Simulation summary

InGaZnO4 (amorphous, low density, 4.75 g/cm³), O atom (bonded to 2 Ga and 1 Zn; 2.87 Å from the defect) at an O vacancy (charge +2; the missing O was bonded to 1 In and 2 Zn; nearest metals In at 2.3 Å, Zn at 2.5 Å, Zn at 2.8 Å, Ga at 3.2 Å and Ga at 3.4 Å) | LAK on r2SCAN geometries (remark: such values missed their lab check; a learned potential made the glass) | quadrupole coupling C_Q of ¹⁷O: 4.44 MHz